DFT results

With r²SCAN, we obtain for tetragonal barium cyanamide a ΔHf of -0.94 eV atom⁻¹. In the lab, BaCN2 (phase not stated) shows a formation enthalpy of -63.6 kcal/mol (298 K).
Calculations on terbium(III) selenide (space group Fddd) with r2SCAN+rVV10 yield a ΔHf of -2.19 eV atom⁻¹.
With r2SCAN+rVV10, we obtain for HgSn8Se8 (space group P213) (non-spin-polarized) a ΔHf of -0.37 eV atom⁻¹.
Calculations on Sr8InSn7O24 (space group P-1) with r2SCANh yield a ΔHf of -2.41 eV atom⁻¹.
Calculations on Ti6N7 (space group P-3m1) with r²SCAN yield a ΔHf of -1.68 eV atom⁻¹.
With r²SCAN, we obtain for ThNbC2 (space group R-3m) a ΔHf of -0.42 eV atom⁻¹.
Calculations on BaCa9Ir20 (space group R-3m) with r²SCAN yield a ΔHf of -0.49 eV atom⁻¹.
With r²SCAN, we obtain for CsGa3Th3Te3 (space group P-31m) a ΔHf of -1.13 eV atom⁻¹.
With r²SCAN, we obtain for Y2Be2SiO7 (space group P-421m) a ΔHf of -3.45 eV atom⁻¹.
With r²SCAN, we obtain for Ba2LaAc2AsS4 (space group I4/mmm) a ΔHf of -2.27 eV atom⁻¹.
Calculations on Co3FeNbTe4 (space group Cm) with r²SCAN yield a ΔHf of -0.16 eV atom⁻¹.
Calculations on Ba3In2N4 (space group C2/c) with r²SCAN yield a ΔHf of -0.45 eV atom⁻¹.
With r²SCAN, we obtain for SnV11S16 (space group P2/m) a ΔHf of -1.22 eV atom⁻¹.
Calculations on Ba7Ca8Ni(O2)16 (space group P1) (non-spin-polarized) with PBE0 yield a ΔHf of -1.83 eV atom⁻¹.
Calculations on Pd3Sn2Ge (space group Pnma) with r²SCAN yield a ΔHf of -0.47 eV atom⁻¹.
With r²SCAN, we obtain for Pd3Au7 (space group P-6) a ΔHf of -0.07 eV atom⁻¹.
With r²SCAN, we obtain for Ti5Mo3 (space group Pmm2) a ΔHf of -0.04 eV atom⁻¹.
With r2SCAN+U, we obtain for Sm2MnAlO6 (space group P21/c) a ΔHf of -3.33 eV atom⁻¹.
With PBEsol, we obtain for Ta4Ni4In3Ga (space group P-43m) a ΔHf of -0.13 eV atom⁻¹.
With r²SCAN, we obtain for Rh2FeGa (space group Fm-3m) a ΔHf of -0.55 eV atom⁻¹.
Calculations on LiGdMg2Mo6O16 (space group P3m1) with r2SCANh yield a ΔHf of -2.44 eV atom⁻¹.
Calculations on Pr2SeS2 (space group Pnma) with r2SCAN+rVV10 yield a ΔHf of -2.35 eV atom⁻¹.
Calculations on ReIr2 (space group Pnma) with r²SCAN yield a ΔHf of -0.22 eV atom⁻¹.
Calculations on LaCo2Al9 (space group P6/mmm) with r²SCAN yield a ΔHf of -0.21 eV atom⁻¹.